| Compound | Space group | Case | Theory | Remark | Result |
|---|---|---|---|---|---|
| slab model of the antipolar orthorhombic Pbca Hf₀.₅Zr₀.₅O₂ (001) surface (free-standing, 6 cation layers) | - | indexed on a 10.0 × 5.2 × 5.1 Å cell, Hf and Zr in alternate planes, bare, doped with 2 Gd for Hf and 1 O vacancy per 53 Å² cell, dopants in the middle layers | r2SCAN+rVV10 | not checked against measurements; the doped film is only metastable; the k-mesh can miss a band edge; 4f levels left out | ionization energy (IE) on the side with the higher vacuum energy 7.05 eV; IP (surface with the lower vacuum level) 6.55 eV; higher-vacuum-level-side electron affinity 3.15 eV; electron affinity relative to the lower of the film's two vacuum levels 2.65 eV; calculated band gap (counting any surface states) 3.91 eV |
| baddeleyite (zirconium dioxide) | - | Mo-for-Zr substitution (MoZr), in its lowest form at each charge | DD-r2SCAN | the supercell may bias an open shell's anisotropy; not checked against measurements | lowest eigenvalue of the elastic dipole tensor in charge state +1, with the Fermi level at the VBM (positive for lattice expansion) -11.1 eV; median eigenvalue of P_ij for q = +1 and E_F = E_v (positive = lattice expansion) -6.7 eV; P_max(q = +1, E_F = E_VBM), largest eigenvalue of the elastic dipole tensor (positive = expansion) -3.6 eV |
| O at the Σ7 (321)[-111] symmetric tilt grain boundary in fcc Ir | - | substituting for Ir, 3.62 solute atoms per nm² | LAK + Landauer transport | the same calculation in r2SCAN missed its lab check on pure metals' clean boundaries; may not be converged | ΔRA relative to the clean boundary 0.060 fΩ m²; area-normalized resistance 0.876 fΩ m²; average electron reflection coefficient 63.4 %; Landauer conductance per unit cross-sectional area 0.7232 ×10¹⁵ S/m² |
| zinc-blende CdTe | F-43m | P on Te's site next to interstitial H, charge 0, C3v symmetry, local vibrational mode: the 2nd highest of 4, a bend or wag of H across its bond to P, 2-fold degenerate | RPBE at r2SCAN's lattice | the structure may be metastable in r2SCAN | harmonic vibrational frequency (64-site supercell, single k-point) 506 1/cm |
| β-Ga₂O₃ (space group C2/m) doped with 3.2×10²¹ cm⁻³ V (8.33% substitution on the Ga sublattice) | - | periodic array of neutral dopants, site beside 6 O, at the undoped r2SCAN lattice, no spin-orbit coupling | HSE06 on r2SCAN geometries | not checked against measurements | Ē_d,maj − E_V of the lowest V d level in the CB 5.18 eV; bottom of the lowest majority-spin V d level in the conduction band, above the valence band edge 5.12 eV; top of the lowest spin-majority V d-derived band in the CB, measured from the VBM 5.31 eV; occupancy of the lowest majority-spin V d resonance in the conduction band 0.0 %; V character of the lowest majority spin V d-derived conduction-band level 84 % |
| wurtzite CdSe | P63mc | Pt on Cd's site | HSE | - | highest thermodynamically stable charge state 1 e; lower limit of the stable charge states -1 e |
| Si₃₀B₈O₇₂ glass (a borosilicate with cation ratio B:Si = 4:15) | - | one CO2 molecule, at one cell's bottleneck, in a ring of 9 Si, 1 B and 10 O atoms, centred 1.81 Å from the nearest atom of the undisturbed glass, closest contact C to O 2.49 Å | r2SCAN on r2SCAN+rVV10 geometries | not checked against measurements; the glass is a bond-switching model | bottleneck energy of the easiest permeation path through the glass, relative to the permeant in vacuum 0.91 eV; diffusion activation energy E_D (maximum along the most favourable pathway through the glass, measured from the most stable site) 1.13 eV |
| tantalum arsenide | I4₁md | freestanding 0.59-nm-thick (001)-oriented thin film, 4 atomic layers, unlike faces with the top one Ta-terminated, with 8.4 H atoms/nm² adsorbed in an ordered layer on the top face, 300 K, current along the less conductive in-plane <100> axis | PBEsol on rescaled r2SCAN geometries | not checked against measurements; functionals differ widely on its moments | ballistic conductance per unit width 3.12 G₀/nm; ballistic conductance per unit area 0.415 ×10¹⁵ S/m²; ballistic G/A as a fraction of the bulk value 10.2; conductivity relative to bulk at the same constant relaxation time 4.62; fraction of the ballistic conductance carried by the more conductive spin channel 56 %; ballistic conductance normalised by that of the bare film for the same transport direction 0.900 |
| the aqueous cleavage of the Si-O bond of Si(OH)2F-OH by acid hydrolysis with H3O⁺ | - | 3 further explicit waters, etchant at 1 mol/L, associative path | DLPNO-CCSD(T)/CBS//B3LYP-D4 plus ωB97M-V/SMD solvation | this method missed its lab check; the change with temperature is unreliable; probably too high, as the hydronium must stay beside the bond | log10 of the pseudo-first-order Eyring rate constant per bond in s⁻¹ at 80 °C and 1 mol/L etchant 1.1; log10 of the pseudo-first-order Eyring rate constant per bond in s⁻¹ at 160 °C and 1 mol/L etchant 1.4 |
| surface reaction (CH₃)₂NNH₂_ads → N(CH₃)₂_ads + NH₂_ads on Ru(0001) with an O precoverage of 9.8 × 10¹⁴ atoms/cm² | - | 1.02 nm² cell | optB88-vdW//rev-vdW-DF2 | the same calculation in rev-vdW-DF2 missed its lab check on clean surfaces' barriers; any barrier to entering the layer is left out | saddle-point energy with respect to the gaseous reactant -1.41 eV |
| β-Si₃N₄(0001) surface with 6.0 NH₂ groups and 6.0 NH groups per nm² | - | etch step (*N)2(*NH)Si(OH) + HF(g) + H2O(g) → (*N)2SiF(OH)···*NH2 + H2O(g) (HF adding across the Si-N back bond (to *NH), with H2O as the proton's relay), 1.50 nm² cell | HSE06-D3(BJ)//r2SCAN+rVV10 | r2SCAN+rVV10 missed its lab check on barriers | TS energy relative to isolated reactants 0.13 eV |
| atomic H adsorbed on Ru/Si-terminated CsCl-type RuSi(110) precovered with 7.2 Cl per nm² | - | 0.97 nm² cell | rev-vdW-DF2 | - | sum of net atomic Bader charges over the adsorbate -0.21 e; adsorption-induced work function shift Δφ -0.06 eV; top harmonic vibrational frequency of the adsorbed species 1719 1/cm |
| bilayer of SnSSe (S-Sn-Se from the bottom) on SnSSe (Se-Sn-S from the bottom) midway between AcB CaB and AcB AbC stacking | - | sites lettered from the bottom, anions in capitals | optB86b-vdW | not checked against measurements; sensitive to the choice of valence shells | energy relative to AcB CaB stacking 22.31 meV per unit cell; vertical distance between the nearest atomic planes of adjacent layers 3.028 angstrom |
| (111)-oriented germanium in which every top surface atom carries one F atom | - | etch step (*Ge)2GeF2 + H2O(g) → (*Ge)GeF2(OH) + *GeH (H2O breaking the Ge-Ge back bond; once the site has reacted with 1 F2), 1.25 nm² cell | r2SCAN+rVV10 | an adsorbed atom starts beneath the surface | Ge-O distance at the transition state (a bond that the reaction forms) 1.84 Å; Ge-H distance at the transition state (a bond that the reaction forms) 1.69 Å; scissile O–H bond length in the transition structure 1.32 angstrom; scissile Ge–Ge bond length in the transition-state geometry 3.84 angstrom; lower limit on the imaginary-mode frequency ν_i at the saddle point 682 1/cm |
| bare Si(100) slab with p(2×2) dimer buckling | - | C atom (in C12H29N3Ta; bonded to N and 3 C) of reacted Ta(NtBu)(NEt2)3 (split into C12H29N3Ta (on Si) and C4H10N (on Si)), coverage 0.42 per nm² | PBEsol ΔSCF on r2SCAN+rVV10 geometries | not checked against measurements; other products may be lower | core-level C 1s binding-energy shift (relative to C bonded to N and 3 C in gaseous Ta(NtBu)(NEt2)3) 0.36 eV |
| rutile (titanium dioxide) | - | complex formed by a Mg-for-Ti substitution and a Mg-for-Ti substitution (MgTi–MgTi), charge -1, spin 1/2, about C1 symmetry, nucleus: O with 3 Ti at 1.90 to 2.01 Å, 2.53 Å from the atom with the most spin | HSE | this charge is never the stable one | smallest-magnitude principal value of the ¹⁷O hyperfine tensor -0.60 MHz; intermediate-magnitude principal value of the ¹⁷O hyperfine tensor -0.73 MHz; oxygen-17 hyperfine interaction tensor eigenvalue farthest from zero -7.18 MHz; core correction A_1c to the ¹⁷O Fermi-contact hyperfine coupling 1.55 MHz |